amorphous In-Ga-Zn oxide (In:Ga:Zn = 1:1:4), nearest metal to an H on metal at an O vacancy holding one H (charge +1); LAK ΔSCF on r2SCAN geometries (remark: not checked against measurements; a learned potential made the glass; without the cell's charged background, about 0.2 eV higher per unit of positive charge; some sites include a lasting rearrangement of the glass); average Ga 2p binding energy shift for 5 sites occupied by Ga, with respect to the Ga average in the defect-free film 0.31 eV; Ga 2p BE shift vs. the defect-free film's Ga mean (lowest of 5 Ga sites) 0.05 eV; E_b(Ga 2p, highest of 5 Ga sites) − E_b(Ga 2p, defect-free film mean) 0.59 eV; average Zn 2p binding energy shift for 6 sites occupied by Zn, with respect to the Zn average in the defect-free film 0.33 eV; Zn 2p BE shift vs. the defect-free film's Zn mean (lowest of 6 Zn sites) 0.09 eV; E_b(Zn 2p, highest of 6 Zn sites) − E_b(Zn 2p, defect-free film mean) 0.62 eV
hydroxylated monoclinic HfO2(-111), with 2.3 terminal OH and 2.3 bridging OH per nm², C atom (bonded to 3 H and C) of intact adsorbed EtOH, coverage 0.76 per nm²; r2SCAN ΔSCF on r2SCAN+rVV10 geometries (remark: its lab check passed, but had no case like this); carbon 1s ionisation energy referred to the adsorbate-free surface's vacuum level after calibration against a single measured line 290.37 eV
rupture by HF in an aqueous medium of the silicon-silicon bond in the SiH2(OH)-Si(GeH3)3 cluster used to model SiGe, 3 additional explicit water molecules, 1 M etchant, associative mechanism; r2SCAN-D4/SMD//B3LYP-D4 (remark: this method missed its lab check); Gibbs free energy of the product complex relative to the separated reactants at 25 °C -77.3 kJ/mol
electron-impact ion-pair formation from gas-phase MoOFCl giving MoFCl⁺ and O⁻; CCSD(T)//ωB97X-D3(BJ) (remark: not checked against measurements; some of this molecule's thresholds have a large triples correction); E_th (thermochemical, 0 K) 14.17 eV
decomposition of surface-bound Al(CH3)3Cl to surface-bound Al(CH3)3 and chlorine adatom on Ru(0001); optB88-vdW//rev-vdW-DF2 (remark: this method puts whole depositions too far uphill; a bond is so stretched that an adsorbate may be little more than its pieces); energy change of the surface reaction, each species adsorbed on its own 0.25 eV
gas-phase ion-pair formation e⁻ + Sn(dmamp)2 → Sn(dmamp)⁺ + dmamp⁻ + e⁻, dmamp: 1-dimethylamino-2-methyl-2-propoxo; r2SCAN-D4//ωB97X-D3(BJ) (remark: not checked against measurements); E_th (thermochemical, 0 K) 7.35 eV
SiH2Cl2 adsorbed on Si(100)-(2×1), with one NH2 and one H on each dimer, and every NH2 on the same side of the row, coverage 0.85 per nm², intact; r2SCAN+rVV10 (remark: at best metastable, as a reacted form is lower in r2SCAN+rVV10); length of the shortest adsorbate-to-surface Si-N bond 2.11 angstrom; largest change in Si–Cl bond distance upon adsorption 0.135 angstrom; largest change in Si–H bond distance upon adsorption 0.008 angstrom
beta-Ga2O3 [#12], point defect As_{O}, charge state -1, at the O site coordinated by 3 Ga at 1.84–1.94 Å; r2SCAN (remark: such values missed their lab check); initial-state shift in O 1s core-electron binding energy (ΔCEBE) from its perfect-crystal value, for a single atom 3.3 Å from the defect center -0.26 eV; initial-state shift in O 1s core-electron binding energy (ΔCEBE) from its perfect-crystal value, for a single atom 3.4 Å from the defect center -0.56 eV; initial-state O 1s core-level shift (CLS) in binding energy vs. pristine bulk, mean over 2 atoms 4.8 Å from the defect centre -0.45 eV
Sb impurity at the Σ9 (221)[1-10] symmetric tilt grain boundary in face-centered cubic Cu, one solute per 0.77 nm² of boundary area; r2SCAN (remark: not checked against measurements); free-surface segregation energy, ΔE_seg^FS, relative to substitutional solute in bulk Cu, with the solute where cleavage leaves it (negative = segregation favored) -1.71 eV
low-density amorphous InGaZnO4 (5.24 g/cm³), O atom (bonded to 2 In, 1 Ga and 1 Zn; 3.06 Å from the defect) at an O vacancy holding one H (charge +1; as H on metal; the missing O was bonded to 2 In and 2 Zn; nearest metals In at 2.0 Å, Zn at 2.2 Å, In at 2.2 Å, Zn at 2.3 Å and Ga at 3.4 Å); r2SCAN (remark: not checked against measurements; a learned potential made the glass; without the cell's charged background, about 0.2 eV higher per unit of positive charge; with the core hole its sign may differ); O 1s BE shift (initial state only) vs. mean O BE of the defect-free film 0.08 eV; defect-induced initial-state shift in the O 1s binding energy of the same atom -0.01 eV
GaAs (F-43m) with Sn on 6.25% of the Ga sites (1.4×10²¹ cm⁻³), periodic array of neutral dopants, at the undoped r2SCAN lattice, no spin-orbit coupling; r2SCAN (remark: the same calculation in HSE06 missed its lab check; the sampled k-points may miss some valleys); blue shift of the absorption edge of the undoped host at the same electron concentration in jellium 0.943 eV; optical effective mass of the undoped host with the same number of electrons added in a jellium background 0.233 mₑ; unscreened plasma frequency of the undoped host with the same number of electrons in a jellium background 2.85 eV
amorphous In2O3 (a-In2O3), In atom (with a share of the trapped electrons; neighbours O at 2.08, 2.11, 2.19 and 2.45 Å; nearest metal In at 2.73 Å; 3.54 Å from the defect) at interstitial H (charge -1; as a hydroxyl; nearest metals In at 2.6 Å, In at 2.7 Å, In at 2.8 Å, In at 2.9 Å and In at 3.0 Å); r2SCAN (remark: a learned potential made the glass; metals trap two of the electrons, and in HSE06 such forms are almost never as stable as charge +1; includes a lasting rearrangement of the glass); s-electron gain inside the atomic sphere vs. the same atom with no defect 0.13
gas-phase electron-impact dissociative ionization e + Re(OH)2 → Re(OH)⁺ + OH + 2e; CCSD(T)//ωB97X-D3(BJ) (remark: not checked against measurements; includes a large, rough spin-orbit shift; a ground state's spin is unsure); E_th (thermochemical, 0 K) 12.28 eV
a Si dangling bond (backed by three Si) near the interface of Al2O3 on Si(001), 0.9 Å into the Si from interface 1, the upper (001) face of Si against Al2O3, total charge +1, reaction: Si-H + H on an anion → bare Si + H2; r2SCAN (remark: one path at one site in one model; the same calculation in HSE06 missed its lab check); energy of the initial state with respect to a lone neutral dangling bond, a free H2 molecule and a hole at the Si VBM -1.31 eV; saddle-point energy measured from the separated neutral dangling bond, H2 in vacuum and a hole at the valence band maximum of silicon 0.50 eV
(101)-oriented α-cristobalite SiO2 with a single-silanol surface concentration of 4.9 × 10¹⁴ cm⁻², Hf atom (in C7H12HfNO2; bonded to 2 O, N and 5 C, and to O of the surface) of the adsorbed product of the step O-Hf(C5H5)(NMe2)2* + H2O2 → O-Hf(C5H5)(NMe2)(OOH)* + HNMe2 (earlier: HfCp(NMe2)3 binds at O-H and loses NMe2 as HNMe2), coverage = 0.61/nm2; HSE06 ΔSCF on r2SCAN+rVV10 geometries (remark: its lab check passed, but had no case like this; its calibration, in a metal, may not carry over; the product may have lower forms; less sure for a transition metal in a compound); hafnium 4f7/2 ionisation energy referred to the adsorbate-free surface's vacuum level after calibration against a single measured line 21.38 eV
gas-phase reaction Hf(SiH3)Cl3 → Hf(SiH3)Cl2 + Cl; a collision-limit estimate on r2SCAN-D4//PBE0-D3(BJ) (remark: not checked against measurements); upper-bound log10 k(p→∞) at 200 °C, with k in s⁻¹ -40.2; upper-bound log10 k(p→∞) at 300 °C, with k in s⁻¹ -30.1; upper-bound log10 k(p→∞) at 400 °C, with k in s⁻¹ -23.0
diamond-cubic Ge [#227], point defect Cd_{Ge}; HSE06 (remark: a further charge may be stable; a charge may not be stable; this method missed its lab check); lowest value of q among the stable charge states -2 e
clean NiSi(010) (Pnma setting, b the shortest axis), Cl atom (bonded to Si) of intact adsorbed SiCl4, coverage = 0.89/nm2; r2SCAN ΔSCF on r2SCAN+rVV10 geometries (remark: not checked against measurements; the thin slab distorts; the surface is metastable, as it has a lower form; at best metastable, as a reacted form is lower; a charge-transfer final state, so the main line may lie higher); Cl 2p3/2 binding energy shift relative to Cl bonded to Si in gas-phase SiCl4 (work function of the adsorbate-free surface added) -2.44 eV; electronic relaxation part of the work-function-corrected chlorine 2p3/2 XPS shift vs. Cl attached to Si in SiCl4 vapour (Φ of the adsorbate-free surface added) -2.11 eV
the gas-phase dissociative ionization e⁻ + ZrOBr → ZrBr⁺ + O + 2 e⁻; B2GP-PLYP-D3(BJ)//ωB97X-D3(BJ) (remark: not checked against measurements); E_th (thermochemical, 0 K) 14.47 eV
Y-doped monoclinic ZrO2 (P21/c) with Y on 6.25% of cation sites and charge-compensating vacancies on 1.56% of O sites, epitaxially strained to the (001) plane of the polar phase at +1% biaxial strain, in its own lowest-energy orientation, single Zr30Y2O63 SQS; r2SCAN (remark: not checked against measurements); average low-frequency dielectric constant at constant strain 20.5; static relative permittivity perpendicular to the film plane, strain held fixed, long axis along the normal and twofold axis lying in the plane 17.3; average high-frequency dielectric constant ε_∞ 4.78; ε_min^S (static, smallest principal value) 17.1; intermediate principal low-frequency dielectric constant at constant strain, ionic plus electronic 21.9; largest principal static ε_r at constant strain 22.5
gas-phase reaction Ru(C2H5)Cp(CO)2 + SiH(NH2)3 → RuH(C2H5)(CO)2 + Si(NH2)3(cyclo[CHCHCHCHCH]), second reactant: a molecular model of a hydride on nitride; surface modeled: silicon nitride; r2SCAN-D4//ωB97X-D3(BJ) (ωB97X-V for some structures) (remark: not checked against measurements); Δ_rH(298 K) 155.5 kJ/mol
4H-SiC [P63mc], In on C's site, 4H polytype, hexagonal (h) C site, charge -1, no free-carrier scattering, 1e20 defects/cm³, averaged over directions; PBEsol (partly with r2SCAN force constants) + T-matrix and Boltzmann transport (remark: the same calculation in r2SCAN missed its lab check on dopants that give free carriers; the defect's scattering is probably a little low; from a small supercell, whose images affect the defect strongly); lattice thermal conductivity κ_L at 300 K including only the force-constant perturbation of the defect 217 W/mK
N-substituted RuAl(100) (Al-terminated, one Al → N, site depth 2.8 Å), N shifts off the site during geometry optimization; RPBE on rescaled rev-vdW-DF2 geometries (remark: the same calculation in rev-vdW-DF2 missed its lab check on pure metals); substitution energy of N for Al (N referenced to gas-phase NH3 minus 3/2 H2, Al to solid Al) 4.65 eV; energy of segregation from the corresponding site 5.8 Å deep to this site (negative if favorable) -0.31 eV
non-crystalline TiO2, reaction Ti-O + H2 → Ti-H + H-O of one molecule with one Ti-O bond, a single 1.82 Å bond, picked for its low product energy, between the attacked Ti (bound to 5 O) and the leaving O (bound to 2 Ti, bond angle 146°); transition-state theory on r2SCAN+rVV10 (remark: not checked against measurements; a learned potential made the glass; other bonds change too; the search is unsure in glasses with a metal; reducing the cations instead may be far more favourable; the attacked bond doesn't fully break; no tunnelling or back reaction); log10 of the rate constant in s⁻¹ from the pre-reaction complex at 400 °C 8.0; log10 of the reaction rate per bond in s⁻¹ at 400 °C, in equilibrium with the gas at 1 bar -4.9; log10 of the rate constant in s⁻¹ from the pre-reaction complex at 900 °C 10.2; log10 of the reaction rate per bond in s⁻¹ at 900 °C, in equilibrium with the gas at 1 bar -0.1